Calculated properties

With rev-vdW-DF2, we obtain for SiHCl₂ on Si-terminated C54 TiSi₂(111) with preadsorbed N(CH₃)₂ (3.7 nm⁻²) (A = 1.36 nm²) (remark: the layer rearranges into a higher form than its reference, and a lower one may exist) a shortest bond from adsorbate Si to surface Ti of 2.61 Å, a shortest bond from adsorbate Si to surface Si of 2.84 Å, a longest Cl-Si bond length within the adsorbate of 2.17 Å and a Si-H bond length within the adsorbate of 1.50 Å.